Calculated properties

boron nitride (P6$_{3}$/mmc), started as NiAs type; GFN1-xTB (tight binding); energy relative to the P63/mmc phase: 1864 meV atom⁻¹
3R graphite (carbon), started as C2/m; DFT-LDA (remark: doubtful: it includes the strain energy of another functional's geometry); energy relative to the P63/mmc phase: 0.20 meV atom⁻¹
CuSe (Fm-3m); PET-OMAD-S (machine-learned potential) (remark: doubtful: it includes the strain energy of another functional's geometry); energy relative to the P63/mmc phase: 21.11 meV atom⁻¹
InS (P63/mmc), started as wurtzite; rev-vdW-DF2 (remark: doubtful: it includes the strain energy of another functional's geometry); energy relative to the P63/mmc phase: 189.8 meV atom⁻¹
delta′-niobium mononitride (P6$_{3}$/mmc), started as NiAs type; PW91 (remark: doubtful: it includes the strain energy of another functional's geometry); energy relative to the P63/mmc phase: 131.1 meV atom⁻¹